Within PBEsol, substitutional aluminum on the lead site in PbCdTe2 [R-3m, rhombohedral] (x_Al = 14.3%) is found to have a DOS within ~0.4 eV of EF of 0.183 states/eV per atom.
PdNiSi2 [P21/m, monoclinic] was studied in r2SCAN, where its DOS within ~0.4 eV of EF equals 0.302 states/eV per atom.
Within PW91, Co substituting for Cu in Cu [Fm-3m] (1 in 27) is found to have a DOS within ~0.4 eV of EF of 0.380 states/eV per atom, a total spin moment per cell of 0.004 μ_B and a maximum spin magnetic moment on a single atom of 0.004 μ_B.
Within LDA, MgInAl2Si2 [Pmn21, orthorhombic] is found to have a DOS within ~0.4 eV of EF of 0.342 states/eV per atom.
InGaCuO4 [R3m] was studied in r2SCAN (remark: doubtful), where its DOS within ~0.4 eV of EF equals 0.167 states/eV per atom and its electron spin polarization in an energy window around EF equals -88.09 %.
Within PBE, the neutral tin vacancy in GeSi3C3Sn [Pmm2, orthorhombic] (simulation box of 32 atoms) is found to have a DOS within ~0.4 eV of EF of 0.152 states/eV per atom.
Within PBEsol, ZnIn2 [I4/mcm] is found to have a DOS within ~0.4 eV of EF of 0.396 states/eV per atom.
Substitutional zirconium on the hafnium site (site 2 of 2) in Hf3TiN4 [P-1, triclinic] (+1.5% biaxial strain in the (010) plane (cubic {110}), 1 in 12 substituted) was studied in revPBE, where its DOS within ~0.4 eV of EF equals 0.379 states/eV per atom.
Within PBE+D3(BJ), substitutional tin on the titanium site in HfTiSe2Te2 [P3m1, trigonal] (1-in-4 replacement) is found to have a DOS within ~0.4 eV of EF of 0.341 states/eV per atom.
Within PBE, a neutral Cr vacancy in CrNb3S6 [P6322] (40-atom cell) is found to have a DOS within ~0.4 eV of EF of 0.301 states/eV per atom, an electron spin polarization in an energy window around EF of 33.53 %, a total spin moment per cell of 7.672 μ_B and a maximum spin magnetic moment on a single atom of 3.092 μ_B.
Within PBEsol, AlGaSb2 [C222] is found to have a DOS within ~0.4 eV of EF of 0.375 states/eV per atom.
Within PBEsol, Sn2Si4C3Ge3 [Pmm2] is found to have a DOS within ~0.4 eV of EF of 0.063 states/eV per atom.
The neutral nickel vacancy (site 1 of 2) in CoNi3Si8 [Cmmm, orthorhombic] (simulation box of 24 atoms) was studied in LDA, where its DOS within ~0.4 eV of EF equals 0.276 states/eV per atom.
Pt2NiAgAl4 [Amm2, orthorhombic] was studied in r2SCAN, where its DOS within ~0.4 eV of EF equals 0.272 states/eV per atom.
Within PBEsol, C substituting for N (site 1 of 6) in Ga3AlN3As [P3m1] (5.56% C) is found to have a DOS within ~0.4 eV of EF of 0.096 states/eV per atom.
Hf substituting for Al in Al2PBi [R-3m] (under -1.2% of biaxial strain in the (0001) plane, 12.5% Hf) was studied in PBEsol, where its DOS within ~0.4 eV of EF equals 0.466 states/eV per atom.
Substitutional phosphorus on the selenium site (next to 3 Nb) in WNbS2Se2 [P3m1, trigonal] (1-in-8 replacement) was studied in optB88-vdW, where its DOS within ~0.4 eV of EF equals 0.410 states/eV per atom.
Within LAK, Sn3Ge4C3 [Cm, monoclinic] (remark: doubtful) is found to have a DOS within ~0.4 eV of EF of 0.067 states/eV per atom.
TaSnS3Se [Pm, monoclinic] was studied in r2SCAN+D3(BJ), where its DOS within ~0.4 eV of EF equals 0.309 states/eV per atom.
Substitutional tungsten on the niobium site in NbMoN2 [P-6m2, hexagonal] (1-in-8 replacement) was studied in r2SCAN, where its DOS within ~0.4 eV of EF equals 0.422 states/eV per atom.
A neutral Ti vacancy (site 1 of 3) in Ti3NbCN3 [R3m] (32-atom cell) was studied in PBE, where its DOS within ~0.4 eV of EF equals 0.368 states/eV per atom.
HfZrS3Te [P3m1, trigonal] was studied in SCAN, where its DOS within ~0.4 eV of EF equals 0.180 states/eV per atom.
Within vdW-DF-cx, O substituting for N (next to 4 Ta and 2 W) in Ta3VW2N6 [Pmm2] (16.7% O) is found to have a DOS within ~0.4 eV of EF of 0.481 states/eV per atom.
Within r2SCAN, neutral antisite iridium on the tungsten sublattice in WIrO4 [I41md, tetragonal] (simulation box of 24 atoms) is found to have a DOS within ~0.4 eV of EF of 0.364 states/eV per atom.